Calculations on Ni replacing Fe (next to 2 Al and 12 Fe) in triiron aluminide (Fe3Al) (P4/mmm) (1 in 24) with SevenNet-0 (machine-learned potential) (remark: doubtful: it relaxed to a cell whose proportions differ from the given one's by over 8%) yield a substitution energy E_sub of -0.21 eV. Calculations on CNbTi(11-20) surface (R3m) (4.6 Å film) with r2SCAN meta-GGA yield a surface energy per unit area of 3.06 J m-2. With HSE06 hybrid DFT, we obtain for Ca replacing Zr in lanthanum zirconium oxide (La2Zr2O7) (Fd-3m) (1 in 8) a calculated widest gap in the density of states around EF of 4.747 eV, a calculated occupied-unoccupied gap of 0.000 eV, a cell spin magnetic moment of 2 Bohr magnetons and a maximum spin magnetic moment on a single atom of 0.234 Bohr magnetons. Calculations on C2NbTa3 (C2/m) with DFT-LDA yield a calculated energy band gap of 0.00 eV. Calculations on Ta replacing Nb in AlFeMnNb (F-43m) (1 in 8) with r2SCAN meta-GGA yield a DOS near EF (about ±0.4 eV) of 0.549 states/eV per atom, a spin polarization near EF of -18.33 %, a cell spin magnetic moment of 39.71 Bohr magnetons and a maximum spin magnetic moment on a single atom of 3.491 Bohr magnetons. With rMS-RPBEl, we obtain for Al3PtTi2 (Cmmm) (remark: doubtful: it includes the strain energy of another functional's geometry) an E_form of -0.70 eV per atom. With r2SCAN meta-GGA, we obtain for AgAlSe4Zn2 (Pm) a calculated energy band gap of 0.62 eV. Calculations on CdPb2S3(001) surface (Cmcm) (8.7 Å film) with HSE06 hybrid DFT yield a calculated smallest valence-to-conduction band gap at the same k-point of 1.842 eV. Calculations on vanadium replacing Zr in 1T-zirconium(IV) telluride (P-3m1) (1 in 9) with rev-vdW-DF2 yield a substitution energy E_sub of 2.11 eV. Calculations on Sb substituting for Te in In4TeS3 (Pm) (1 in 4) with GGA-PBEsol yield a substitution energy E_sub of 1.24 eV. With r2SCAN meta-GGA, we obtain for the (10-10) surface of Fe3Co2Pt (P-3m1) (10.5 Å film) a work function of 4.11 eV. With PET-OMat-S (machine-learned potential), we obtain for BaMgS2 (Pmmn) a Voigt–Reuss–Hill shear modulus of 26.10 GPa, a Young's modulus E in the Hill approximation of 66.39 GPa, a Poisson's ratio (Hill) of 0.272, a polycrystalline longitudinal sound velocity of 4.803 km/s, a polycrystalline transverse sound velocity of 2.688 km/s and a Debye temperature derived from elastic moduli of 300.9 K.